Computed values

W₃SiO₈ [#71] was studied in r2SCAN+rVV10 (remark: doubtful: it includes the strain energy of another functional's geometry), where its energy of mixing from SiO2 and WO2 in the P42/mnm structure equals 63.19 meV/atom.